| Crystal | Space group | Case | Functional | Remark | Result |
|---|---|---|---|---|---|
| initially bare Pd(111), after adsorbing 15.3 Cl per nm² | - | removal of one surface atom as PdCl2(g), 0.79 nm² cell | r²SCAN+rVV10 | not checked against measurements; a rebuilt layer, which a real surface needn't reach; an upper bound; its electronic state is in doubt; r2SCAN+rVV10's magnetism here may be an artefact | removal energy (at the easiest site found, with any ligands taken from the surface) 3.95 eV |
| single Na adatom on bare α-quartz SiO2(0001), closed by siloxane bridges | - | - | transition-state theory on PBEsol | the same calculation in r2SCAN+rVV10 missed its lab check on barriers; the search for paths was incomplete; a saddle lies slightly off the traced path; the prefactor is assumed, and may be tenfold off; only a scale, as the barrier is under 3 kT | rate per path of hopping in the easiest direction (400 °C) 9.9e+11 s⁻¹ |
| amorphous In-Ga-Zn-O (In:Ga:Zn = 4:1:1) | - | In atom (bonded to 6 O; 3.60 Å from the defect) at an O vacancy holding one H (charge -1; as H on metal; the missing O was bonded to 3 In; nearest metals In at 1.4 Å, In at 2.2 Å, In at 2.6 Å, In at 3.6 Å and Ga at 3.8 Å) | LAK on r²SCAN geometries | such values missed their lab check, which had only other elements; a learned potential made the glass; metals trap two of the electrons, and in HSE06 such forms are almost never as stable as charge +1; includes a lasting rearrangement of the glass | quadrupole coupling C_Q of ¹¹⁵In 195 MHz |
| NTa | P-62m, hexagonal | In(i) migration | PBEsol on r²SCAN geometries | not checked against measurements; may not be converged with the cell's size | solution energy at the highest saddle (against bulk In) 14.29 eV |
| reaction Ir(Me-amd)(CO)2* → Ir(Me-amd)(CO)* + CO* on Ir(111) precovered with 6.2 CH3 per nm² | - | 1.61 nm² cell, Me-amd: N,N'-dimethylacetamidinate | harmonic transition-state theory on RPBE//rev-vdW-DF2 | may be too fast, as any rise to the separated fragments isn't counted; the reactant is unbound in this method, so this means little | log10 of the forward rate constant in s⁻¹ (200 °C) 10.9; log10 of the forward rate constant in s⁻¹ (300 °C) 11.4; log10 of the forward rate constant in s⁻¹ (400 °C) 11.7 |
| alpha-Al2O3 | R-3c, rhombohedral | Ga–vacancy complex (Ga(Al)–V(Al)), charge -2, spin 1/2, about C1 symmetry, nucleus: O with 3 Al at 1.86 to 2.00 Å, with the most spin | HSE06 | - | principal ¹⁷O hyperfine value (smallest in size) 70.4 MHz; principal ¹⁷O hyperfine value (middle in size) 70.5 MHz; principal ¹⁷O hyperfine value (largest in size) -299 MHz; core-polarization part of the isotropic ¹⁷O hyperfine coupling 103 MHz |
| layer of (100)-oriented o-Hf0.5Zr0.5O2 with an amorphous SiO2 underlayer | - | O atom (bonded to 1 Si at 1.63 Å, 1 Hf at 2.08 Å and 1 Zr at 2.34 Å; 3.2 Å from the defect's centre; at the interface) at an O vacancy with added F (charge 0; spin moment 1 μB; 0.7 Å into the orthorhombic Hf0.5Zr0.5O2 from the interface) in a stack | PBEsol ΔSCF on HSE06 geometries | atoms' shifts narrowly missed their lab check; one small model of the interface; the alloy is an ordered stand-in; the mean of any spin-split line | core-level O 1s binding-energy shift (relative to the same atom without the defect) 0.01 eV |
| atomic H adsorbed on Al-terminated θ-CuAl2(001) precovered with 13.7 H per nm² | - | slab area 1.83 × 10⁻¹⁴ cm² per cell | RPBE//rev-vdW-DF2 | the same calculation in rev-vdW-DF2 missed its lab check on clean surfaces; the surface itself rearranges; may include a further rebuilding of the surface; the clean surface's cell may differ in width | change in adsorption energy from the clean surface (positive if weaker) 0.07 eV |